Calculations on Pd4Ge4Se3S (space group P1, No. 1) with LDA (remark: doubtful: it includes the strain energy of another functional's geometry) yield a heat of formation of -0.5 eV atom⁻¹.
Calculations on the (1 0 0) surface plane of Ta2NbW5 (space group I4/mmm, No. 139) (9.0 Å film) with r2SCAN yield a mean nearest-neighbour distance of 2.715 angstrom, a vertical distance between the film's topmost and bottommost nuclei of 6.900 angstrom and a min. internuclear distance of 2.659 angstrom.
With HSE06, we obtain for the (10-11) surface plane of BaAl2Ti2O8 (space group P-3, No. 147) (12.3 Å film) a specific surface energy of 0.8 J/m^2.
With PBEsol, we obtain for Ge5Si4C (space group R3m, No. 160) a cell volume per atom of 19 Å3/atom.